crystal & space group & case & theory & remark & result \\
\hline
Ge-I & - & complex formed by a lattice vacancy and substitutional As (VGe–AsGe), total magnetization (μB): 1 for q = -2, 0 for q = -3 & DD-r²SCAN & less sure for a partly filled level; depends on the cell's size; such values missed their lab check & PL FWHM (0 K, hole capture, initial charge -3) 0.05 eV \\
clean GaAs(001)-β2(2×4) & - & reaction InCl(g) → InCl* (adsorption of a growth species), 2.55 nm² cell & r²SCAN+rVV10 & not checked against measurements & adsorption energy E_ads (negative if bound) -1.68 eV \\
2×1-reconstructed diamond(001) surface, otherwise fully H-terminated & - & reaction F* + H* → HF(g) (recombinative desorption) at the two atoms of one dimer (C-F and C-H), 1.01 nm² slab cell & r²SCAN+rVV10 & not checked against measurements & reaction energy to the separated products 3.18 eV; ΔEr to the adsorbed product state, prior to desorption 2.69 eV; E_des of the gaseous product 0.49 eV \\
reaction SiH₃N(CH₃)₂* → SiH₂N(CH₃)₂* + H* on Si-terminated NiSi₂(111) precovered with 7.8 CO per nm² & - & simulation cell of 1.15 nm² in the surface plane & r²SCAN+rVV10//rev-vdW-DF2 & the same calculation in rev-vdW-DF2 missed its lab check on clean surfaces' barriers; the layer has a lower arrangement that the search missed; the layer is metastable; any barrier to entering the layer is left out & transition-state energy relative to the gas-phase reactant 0.16 eV \\
bulk solid phase of NiF₂ & P42/mnm & etch reaction NiF2(s) + TMEDA(g) → NiF2(TMEDA)(g) (TMEDA = tetramethylethylenediamine) & ωB97M-V//r²SCAN+rVV10 & only r2SCAN+rVV10 has a lab check's verdict; another spin state is close in energy & ΔE_rxn per atom removed (overall reaction) 1.19 eV \\
beta-Ga2O3 & C2/m & Li on Ga's site next to interstitial H, charge +1, spin 1, on the Ga site with 4 O at a mean 1.84 Å, about Cs symmetry, nucleus: O with 1 Li at 1.88 Å and 2 Ga at 1.89 to 2.00 Å, with the most spin, mean of 2 alike & PBEsol on HSE06 geometries & - & ¹⁷O isotropic hyperfine coupling constant -17.1 MHz; axial component of the ¹⁷O hyperfine tensor, (A∥ − A_iso)/2 -46.7 MHz; CQ(¹⁷O) -7.70 MHz; net spin within the atom's Voronoi cell 0.613 electrons \\
cubic CoSi & P2₁3 & anti-site disordering, degree of long-range order 0.75 on a scale from 0 (random) to 1 (ordered), ferromagnetic initial guess & GGA-PBEsol & - & approx. Co share of PDOS(EF) 94 %; approx. Si share of PDOS(EF) 6 % \\
CHOH adsorbed on Mo(110) with an I precoverage of 5.3 nm⁻² & - & simulation cell of 1.12 nm² in the surface plane & RPBE//rev-vdW-DF2 & the same calculation in rev-vdW-DF2 missed its lab check on clean surfaces & formation energy (gas-phase references: CH₄, H₂O, H₂) 2.63 eV \\
outward Cl diffusion at the C49-TiSi₂(021) surface with Si termination & - & axes a < c < b, 1.2 Cl atoms/nm², from its most stable site 2.37 to 4.73 Å deep to that up to 2.37 Å deep & rev-vdW-DF2 & not checked against measurements; the real surface would probably be partly covered by its own adatoms; metastable, as a structure with a displaced host atom lies over 1 eV lower; the saddle leads to a state with a displaced host atom; not the effective barrier, as the route passes a lower minimum that would trap the atom & saddle-point energy relative to the initial site, ZPE not included 0.86 eV \\
hydroxyl-terminated monoclinic-phase ZrO₂(001) carrying 7.5 bridging OH groups per nm², after 7.5 OH groups per nm² were each replaced by one Br & - & reaction OH(surface) + HBr(g) → Br(surface) + H2O(g), lateral cell area of 1.07 nm² & RPA@PBEsol//r²SCAN+rVV10 & not checked against measurements & integral reaction energy at this coverage, averaged from zero coverage 0.08 eV \\
am-InGaZnO₄ with a surface OH concentration of 6.9 per nm² & - & Ga atom (in C2H7GaNO; bonded to O and N, and to 2 O of the surface) of the adsorbed product of the step O-Ga(NMe2)2* + H2O → O-Ga(NMe2)(OH)* + HNMe2 (earlier: Ga(NMe2)3 monomer binds at O-H and loses NMe2 as HNMe2), θ = 0.86 nm⁻² & r²SCAN ΔSCF on r²SCAN+rVV10 geometries & its lab check passed, but had no case like this; one small patch, and a learned potential made the glass; the surface is metastable, as it has a lower form; its calibration, in a metal, may not carry over; the product may have lower forms & Ga 2p3/2 binding energy (referenced to the vacuum level of the adsorbate-free surface, calibrated to one measured line) 1122.42 eV \\
rhombohedral Bi₂Se₃ & R3̄m & Ga dopant on a Bi site (GaBi), optimal growth conditions for doping, Ga at -1.24 eV and Bi at -0.6 eV on a chemical-potential scale where the pure elements are 0 & r²SCAN+rVV10 with HSE06 band edges & not checked against measurements & defect formation energy of the 0 charge state for EF at the valence band edge 0.67 eV; defect formation energy of the -2 charge state for EF at the valence band edge 2.93 eV; defect formation energy at mid-gap 0.67 eV \\
an O vacancy near the interface of SiO2 on Si(001) & - & 1.1 Å into the amorphous SiO2 from interface 1 & r²SCAN & one site in one model; a metastable level in HSE06; the same calculation in HSE06 missed its lab check & energy of the +2/+1 charge transition level above the valence-band maximum of silicon 0.27 eV \\
gas-phase dissociative ionization e⁻ + CoCp(vtms) → Co(vtms) + Cp⁺ + 2 e⁻ & - & vtms: vinyltrimethylsilane & B2GP-PLYP-D3(BJ)//ωB97X-D3(BJ) & not checked against measurements; spin-contaminated; a ground state's spin is unsure & 0 K thermochemical threshold energy 12.46 eV \\
rutile SnO₂ & - & complex formed by a Ga dopant on a Sn site and a F dopant on an O site (GaSn–FO), charge +1, spin 1/2, about Cs symmetry, nucleus: Sn with 6 O at 2.05 to 2.10 Å, 4.71 Å from the atom with the most spin, mean of 2 alike & PBEsol on HSE06 geometries & - & net spin within the atom's Voronoi cell -0.001 electrons \\
Mo(NH₂)(PF₃)₄ bound to the (001) face of β-Mo₂N terminated by both molybdenum and nitrogen & - & - & rev-vdW-DF2 & some starts fell apart, so it may be short-lived & minimum adsorbate–surface Mo–N distance 2.14 angstrom; shortest bond from adsorbate Mo to surface Mo 2.94 angstrom; minimum adsorbate–surface P–Mo distance 2.29 angstrom; minimum adsorbate–surface F–Mo distance 2.22 angstrom; minimum adsorbate–surface N–Mo distance 2.16 angstrom; longest Mo-P bond length in the adsorbate 3.09 angstrom \\
cubic Cu₂O & Pn3̄m & complex formed by a Cu-site vacancy and a Cl dopant on an O site (VCu–ClO), charge 0, atom: Cu with 1 O at 1.85 Å and 1 Cl at 2.15 Å, 2.1 Å from the defect & HSE06 ΔSCF on r²SCAN geometries & such values missed their lab check, which had only other elements & Cu 2p BE shift vs. pristine crystal 0.56 eV \\
O3 adsorbed on bare β-Si3N4(10-10) & - & coverage 0.76 per nm², intact & r²SCAN+rVV10 & a bond of the surface opens & shortest O-Si bond length between adsorbate and surface 1.68 angstrom; maximum adsorption-induced O–O bond length change 0.216 angstrom \\
non-crystalline In–Ga–Zn oxide with [In]:[Ga]:[Zn] = 3:1:2 & - & In atom (bonded to 6 O; 3.60 Å from the defect) at interstitial H (charge -1; as H on metal; nearest metals Zn at 1.7 Å, In at 1.8 Å, In at 2.8 Å, In at 2.8 Å and Ga at 3.4 Å) & r²SCAN & not checked against measurements; a learned potential made the glass; usually not the lowest form at this charge; without the cell's charged background, about 0.2 eV higher per unit of positive charge; with the core hole its sign may differ & initial-state chemical shift of the In 1s binding energy from its mean in the defect-free film -0.41 eV; initial-state indium 1s core-electron binding energy minus that of the same atom without the defect 0.02 eV \\
non-crystalline In–Ga–Zn oxide with [In]:[Ga]:[Zn] = 1:4:1 & - & O atom (neighbours Ga at 1.92 Å (which has 6 O), Ga at 2.04 Å (5 O), In at 2.12 Å (6 O), In at 2.28 Å (6 O)), quenched sample no. 8, free of defects & HSE06 ΔSCF on r²SCAN geometries & not checked against measurements; a learned potential made the glass & ΔEB(O 1s) with respect to the pristine-film O average -0.29 eV \\
cubic W & Im3̄m & solute element Sn at the (110)-oriented free surface, (5 4 1̄) vicinal without reconstruction, 11.6 Å wide terraces separated by steps running along [11̄1], Sn–Sn spacing 8.2 Å parallel to the steps, with respect to Sn replacing an outermost-layer W atom midway between steps & GGA-PBEsol & not checked against measurements & site energy for substitution of a step-edge W atom -0.42 eV; E_site (solute adatom attached to the step, μ_W = E_bulk per atom) -0.43 eV; relative energy of the adatom-on-terrace configuration (additional W atom taken at the bulk energy per atom) 0.34 eV \\
silicon (100) surface in the 2×1 reconstruction with one hydrogen atom at each end of every dimer & - & etch step (*Si)2(*SiH)SnH + H(g) → (*Si)(*SiH)SnH2 + *Si• (H• breaking the Sn-Si back bond, from the Sn side; Sn in place of the reacting Si atom), periodic slab with a lateral area of 1.18 nm² & r²SCAN+rVV10 & - & interatomic distance between the newly bonded Sn and H atoms in the product 1.74 angstrom \\
cubic InAl₃As₄ & P4̄3m & K dopant on an Al site (KAl), alloy with an ordered atomic arrangement & HSE & - & full width at half maximum of the emission band at 300 K for electron capture at charge -1 0.26 eV \\
amorphous GeSe & - & reaction Ge-Se + HF → Ge-F + H-Se of one molecule with one Ge-Se bond, at one 2.4 Å bond picked as typical, with the attacked Ge bonded to 2 Se and 2 Ge, and the leaving Se to 2 Ge at an angle of 96° to the bond & transition-state theory on r²SCAN+rVV10 & not checked against measurements; a learned potential made the glass; may be several orders of magnitude too high; the attacked bond doesn't fully break; no tunnelling or back reaction & log10 rate coefficient (s⁻¹, molecule already at the bond, 25 °C) -9.5; reaction rate per bond at 25 °C in equilibrium with a gas reservoir at 1 bar (log10 of the value in s⁻¹) -10.4 \\
amorphous SiO2 on amorphous InGaZnO4 & - & Zn atom (bonded to 4 O at 1.94 to 2.22 Å and 1 Cl at 2.43 Å; bonded to the added Cl; 0.2 Å into the amorphous InGaZnO4 from the interface) at an O vacancy with added Cl (charge +1; 2.5 Å into the amorphous InGaZnO4 from the interface) in a stack & PBEsol ΔSCF on HSE06 geometries & atoms' shifts narrowly missed their lab check; one small model of the interface; includes a wider rearrangement of the stack & ΔBE(Zn 2p) vs. the interior mean of defect-free amorphous InGaZnO₄ 0.61 eV; initial-state part of ΔEB(Zn 2p) w.r.t. the mean EB of interior sites in amorphous InGaZnO₄ with the defect absent 0.37 eV; core-hole relaxation contribution to the Zn 2p chemical shift vs. the defect-free a-InGaZnO₄ interior average 0.24 eV \\
the gas-phase dissociation Ti(NHtBu)(OMe)3 → Ti(OMe)3 + NHtBu & - & - & B2GP-PLYP-D3(BJ)//ωB97X-D3(BJ) & not checked against measurements & energy required to break the bond at T = 0 K 3.42 eV \\
the reaction SiFI* → SiF* + I* on Co/Si-terminated CoSi2(110) & - & - & optB88-vdW//rev-vdW-DF2 & not checked against measurements & ΔrE for separately adsorbed species -0.47 eV \\
am-HfO₂ with a surface OH concentration of 6.7 per nm² & - & C atom (in a molecule with no bond to the surface; bonded to 3 H and C; one of 2 alike) of intact adsorbed Ru(EtCp)2, θ = 0.84 nm⁻² & PBEsol ΔSCF on r²SCAN+rVV10 geometries & not checked against measurements; one small patch, and a learned potential made the glass & core-level C 1s binding-energy shift (relative to C bonded to 3 H and C in gaseous Ru(EtCp)2) -1.19 eV \\
amorphous Ga-Zn oxide (Ga:Zn = 1:5) & - & Zn atom (neighbours O at 1.92, 1.97 and 2.01 Å; H at 1.63 Å; nearest metal Zn at 2.93 Å; 1.63 Å from the defect) at an O vacancy holding one H (charge -1; as H on metal; the missing O was bonded to 4 Zn; nearest metals Zn at 1.9 Å, Zn at 2.0 Å, Zn at 2.1 Å, Zn at 2.2 Å and Zn at 3.4 Å) & HSE06 on r²SCAN geometries & such values missed their lab check; a learned potential made the glass; it may ionize in a larger cell; metals trap two of the electrons, and in HSE06 such forms are almost never as stable as charge +1 & ⁶⁷Zn quadrupolar coupling constant C_Q 14.0 MHz; asymmetry parameter η of the electric field gradient tensor 0.80 \\
silicon vacancy near the interface of SiO₂ with the two polar faces of 4H-SiC in model 4 & - & in 4H-SiC, 1.3 Å from C-face SiO₂/4H-SiC(0001̄) interface 2, site coordinated by 4 C & HSE & one site in one model; a metastable level; the defect moves or rebonds away from this site; includes a wider rearrangement of the stack; its rebonding leaves an atom further out short of a bond; this method missed its lab check & position of the 0/-1 charge transition level relative to the valence-band maximum of 4H-SiC 2.37 eV; thermodynamic charge-transition level ε(0/-1) below the conduction-band minimum of 4H-SiC 0.76 eV; E(0/-1) − EV, with EV of amorphous SiO₂ 4.87 eV; CTL (0/-1) depth below the a-SiO₂ CBM 2.60 eV \\
decomposition of surface-bound O₂ to 2 surface-bound oxygen atoms on Rh(211) already carrying 7.5 O per nm² & - & simulation cell of 1.07 nm² in the surface plane & RPBE//rev-vdW-DF2 & not checked against measurements; an adsorbed state may be short-lived & ΔrE for separately adsorbed species -1.16 eV \\
the gas-phase dissociation SiEt4 → SiEt3 + C2H5 & - & - & CCSD(T)//ωB97X-D3(BJ) & not checked against measurements & energy required to break the bond at T = 0 K 3.79 eV \\